Computed values

PBE+D3(BJ) predicts that Sn_{Te}[0] (site 2 of 2) in Sn2SSeTe2 [P3m1, no. 156] (24-atom cell) has a density of states N(E) averaged over approximately E$_{F}$ ± 0.4 eV of 0.445 states/eV per atom. PBEsol gives the (001) surface of RhGe [Pnma] (9.7 Å film) a mean nearest-neighbor separation of 2.440 Å, a distance between the top and bottom atomic planes of the slab of 8.569 Å and a smallest interatomic separation of 2.431 Å. PBE+D3 predicts that Sb$_{4}$Se$_{3}$Te$_{3}$ [Pm, no. 6] (remark: doubtful: it includes the strain energy of another functional's geometry) has a formation enthalpy of -0.18 eV atom⁻¹. PBE gives the (11-20) surface of Pb3CdTe4 [R-3m] (9.0 Å film) an ionization energy of 4.35 eV. r²SCAN predicts that Sc3In2N5 [Immm] has a calculated band gap of 1.42 eV. PBEsol predicts that TiMo$_{3}$C$_{2}$N$_{2}$ [P$\bar{3}$m1, no. 164] has a density of states N(E) averaged over approximately E$_{F}$ ± 0.4 eV of 0.370 states/eV per atom. r²SCAN gives Cd2Zn2S3Se [Pm] a calculated largest E$_{g}$ near the Fermi energy of 1.699 eV and a calculated occupied-unoccupied gap of 1.699 eV. PBEsol predicts that a (100)-oriented rutile VO$_{2}$ surface (film thickness 9.1 Å) (remark: doubtful) has a density of states N(E) averaged over approximately E$_{F}$ ± 0.2 eV of 0.678 states/eV per atom. MACE-MPA-0+D3(BJ) (machine-learned potential) gives Nb replacing Ta in copper tantalum sulfide CuTaS$_{3}$ [Pnma, no. 62] (1 out of 8) a substitution energy of 0.25 eV. rVV10 predicts that the tungsten hafnium selenide WHf$_{3}$Se$_{8}$ [Pmm2, no. 25] has a density of states N(E) averaged over approximately E$_{F}$ ± 0.4 eV of 0.437 states/eV per atom. r²SCAN+D3(BJ)-ATM gives the tantalum tungsten sulfide TaWS$_{4}$ [Cm, no. 8] a V/N of 18.8 Å³/atom. When LiTaO3 (R3c) is measured, the shear modulus is 92.02 GPa (trigonal, 298 K, Hill average of single-crystal elastic constants), the Young's modulus is 200 GPa (approximate value), the C11 is 229.8 GPa (single crystal, 298 K, constant electric field), the C12 is 47 GPa (trigonal, single crystal, constant electric field), the C13 is 80 GPa (trigonal, single crystal, 293 K, ultrasonic) and the C33 is 282.7 GPa (trigonal, single crystal, 293 K, ultrasonic). PBEsol predicts that ferroelectric LiTaO$_{3}$ [R3c, no. 161] has an arithmetic mean of the Voigt and Reuss shear moduli of 88.74 GPa, a Young's modulus E in the Hill approximation of 216.3 GPa, an elastic constant C$_{11}$ of 230.7 GPa, an elastic constant C$_{12}$ of 51.16 GPa, an elastic constant C$_{13}$ of 82.56 GPa and an elastic constant C$_{33}$ of 271.5 GPa. Measurements on SiO2 (amorphous) find an ionisation energy of 9.4 eV. PBEsol gives the (110) surface of orthorhombic tridymite (SiO2) [C2221] (13.1 Å film) an ionization energy of 6.46 eV. PBE gives KNa2Au3Sb2 [R3m] a calculated band gap of 0.36 eV. PBE gives a (11$\bar{2}$0)-oriented NiAs-type CrSb surface [P6$_{3}$/mmc, no. 194] (film thickness 6.0 Å) a density of states N(E) averaged over approximately E$_{F}$ ± 0.4 eV of 0.662 states/eV per atom, a degree of spin polarisation around E$_{F}$ of 26.21 % and a largest on-site spin moment of 3.299 μB. PBEsol gives neutral H in an interstitial position in Ni [R$\bar{3}$m, no. 166] ((111) biaxial strain ε = +1.6%, 27-atom cell, relative to the pure elements) (remark: doubtful: it includes the strain energy of another functional's geometry) a ΔE$_{f}$ of -0.42 eV.